[HSE06] CuGa₂Pd₃ (C2/c, No. 15): density of states within about 0.4 eV of the Fermi level = 0.215 states/eV per atom
[PBEsol] AlC₂Hf (110) (P4/mmm, No. 123), film 11.3 angstroms in thickness: work function = 4.29 eV
[r²SCAN] LaNi2Zn5 (Immm), (010) surface, 7.2 Å film: surface energy = 1.27 J/m²
[PBEsol] AgCoY₄ (C2/c, No. 15): lowest optical phonon at the zone centre (negative if imaginary) = 42.93 cm⁻¹
[r²SCAN] CoSiZr (001) (Pnma, No. 62), film 14.1 angstroms in thickness: surface energy = 2.68 J/m²
[r2SCAN+rVV10] Hf2ZrS4Se2, Nb substituting for Zr in a sheet, 1 in 4: electron affinity = 5.36 eV
[PBEsol] TaRu, (010) film, about 10 Å thick, with Co for the outermost Ru: mean distance to the nearest neighbour = 2.573 Å, height between the outermost atoms = 8.881 Å, distance from a replaced site to the nearest atom of the rest of the film = 2.453 Å
[SevenNet-l3i5 (machine-learned potential)] AuIr₂Ta₂ (P4/mbm, No. 127): shear modulus (Hill average) = 39.51 GPa, Young's modulus (Hill average) = 112.1 GPa, elastic constant C11 = 249.0 GPa, elastic constant C12 = 215.5 GPa, elastic constant C13 = 212.6 GPa, elastic constant C33 = 290.5 GPa